Simulation summary

Within r2SCAN, PbMnSc (P63/mmc) is found to have a calculated electronic band gap of 0.0 eV.
Within PBEsol, L12 Ir3V (+3% [001] uniaxial strain, lateral dimensions fixed) is found to have a calculated electronic band gap of 0.0 eV.
Within r2SCAN, W2MoN6 (C222) (at a pressure of 0.5 GPa) (remark: without LO-TO splitting) is found to have a highest optical phonon frequency at Γ of 1195 cm-1.
Within r2SCAN, MgHg2PbTe2S2 (C2) (remark: doubtful: the cell and its end members may not have kept one structure) is found to have an alloy formation enthalpy from the I-4 parent compounds PbHg2MgTe4 and PbHg2MgS4 of 1.911 meV atom⁻¹.
Within vdW-DF3-opt1, ordered Ba2Zn0.5Cd0.5 (Cmmm) (-4.5% equibiaxial strain in (001)) is found to have a density of electronic states g(E) within roughly 0.2 eV on either side of the Fermi level of 1.063 states/eV per atom, an E_strained − E_unstrained of 19.98 meV atom⁻¹ and a direction-averaged in-plane stress σ_ip (positive for tension) of -1.851 GPa.
Within PBE0, ordered MgS0.25Te0.75 (Cm) (+2% biaxial (001) strain at constant perpendicular cell length) is found to have a calculated lowest direct band-gap energy E_dir of 3.239 eV.
Within PBEsol, TaW3N4 (Pm) is found to have a lowest optical phonon frequency at Γ (imaginary shown as negative) of 75.79 cm-1.
Within PBEsol, Zn2PdNiAs2 (P-4m2) is found to have a cell volume per atom of 16 Å^3/atom.